Calculated properties

Q: What does PBEsol ΔSCF on r2SCAN geometries give for S on Ge's site next to Sb on Ge's site in diamond-cubic Ge (Fd-3m) (at the measured lattice, charge +1, atom: S with 3 Ge at 2.39 Å, part of the defect) (remark: such values missed their lab check, which had only other elements; one k-point can split like atoms by about 0.3 eV; less sure, as charge may have moved towards the hole)?
A: The S 2p core-level binding energy shift relative to substitutional S on the Ge site in charge state 0 is 0.09 eV.

Q: What does PBEsol ΔSCF on r2SCAN geometries give for carbon-site sulfur adjacent to carbon-site sulfur in 4H-SiC (4H polytype, charge 0, on the C site with 4 Si at 1.89 Å and the C site with 4 Si at 1.88 to 1.90 Å, atom: S with 4 Si at 2.17 to 2.54 Å, part of the defect) (remark: such values missed their lab check, which had only other elements)?
A: The S 2p core-level binding energy shift relative to substitutional S on the C site in charge state +2 is -1.44 eV.

Q: What does HSE06 ΔSCF on r2SCAN geometries give for oxygen-site sulfur adjacent to the copper interstitial in baddeleyite-type HfO2 (charge +1, on the O site with 3 Hf at 2.04 to 2.14 Å, atom: S with 1 Cu at 2.20 Å, 5 Hf at 2.41 to 3.16 Å and 5 O at 2.66 to 2.85 Å, part of the defect) (remark: such values missed their lab check, which had only other elements)?
A: The S 2p core-level binding energy shift relative to substitutional S on the O site in charge state 0 is 0.78 eV.

Task: estimate the r2SCAN ΔSCF on HSE06+D3(BJ) geometries result for an S atom (bonded to 3 Mo at 2.38 to 2.40 Å; 2.2 Å from the defect's centre; 1.6 Å into the monolayer MoS2 from the interface) at an S vacancy with added 2 F (charge 0; 0.8 Å into the monolayer MoS2 from the interface) in a stack of monolayer MoS2 capped with amorphous SiO2 (remark: atoms' shifts narrowly missed their lab check; one small model of the interface).
Answer: S 2p CLS vs. the same atom with the defect absent 0.08 eV